Simulation summary

r2SCAN+rVV10 predicts that BaSbSe2F [P-1] (at 300 K) has a lattice thermal conductivity of 1.1 W/(m K), an isotopically pure lattice thermal conductivity of 1.1 W/(m K), a lattice thermal conductivity in 100 nm grains of 0.90 W/(m K), a lattice thermal diffusivity of 0.76 mm²/s, an isochoric heat capacity of 1.46 MJ/(m³ K) and a heat capacity weighted anharmonic linewidth percent of frequency of 2.2.
r2SCAN meta-GGA gives NiPt8 [I4/mmm] a theoretical band gap of 0.00 eV.
r2SCAN meta-GGA gives BaAg2F4 [I4_1/a] (remark: has imaginary modes; without LO-TO splitting) a highest zone-center phonon of 347 cm-1.
r2SCAN and r2SCAN+rVV10 predicts that Hg(ClO3)(OH) [Pbcm] has an electronic permittivity of 3.10, an ionic permittivity of 4.53, a refractive index of 1.76, a birefringence of 0.194, a reflectance below the gap of 0.076 and an electronic polarisability of 9.22 Å³ per formula unit.
r2SCAN+U predicts that BaCaVO(PO4)2 [P2_1/c] has a rms displacement along one axis at 298 K (Ba) of 0.097 Å, a rms displacement along one axis at 298 K (Ca) of 0.085 Å, a rms displacement along one axis at 298 K (V) of 0.073 Å, a rms displacement along one axis at 298 K (P) of 0.076 Å and a rms displacement along one axis at 298 K (O) of 0.101 Å.
r2SCAN+SOC gives electrons as charge carriers in Ag2GaAlTe4 [I-4] a Seebeck coefficient at 600 K (doping 1e+18 per cm³) of -378 μV/K, a Seebeck coefficient at 600 K (doping 1e+19 per cm³) of -217 μV/K, a Seebeck coefficient at 600 K (doping 1e+20 per cm³) of -124 μV/K and a Seebeck coefficient at 600 K (doping 1e+21 per cm³) of -57 μV/K.
r2SCAN meta-GGA predicts that β-LaB5O9 has a mean phonon frequency (La) of 128 cm-1, a mean phonon frequency (B) of 896 cm-1 and a mean phonon frequency (O) of 574 cm-1.
r2SCAN meta-GGA predicts that chalcopyrite MgSiAs2 [I-42d] has a percent change of axes for 1 percent of volume (a) of 0.25 and a percent change of axes for 1 percent of volume (c) of 0.49.